First-principles data

SrScO(BO3) (Pnma) | r2SCAN | stiffness coefficient c11: 255 GPa | stiffness coefficient c12: 87.2 GPa | stiffness coefficient c13: 87.3 GPa | stiffness coefficient c22: 173 GPa | stiffness coefficient c23: 54.5 GPa | stiffness coefficient c33: 226 GPa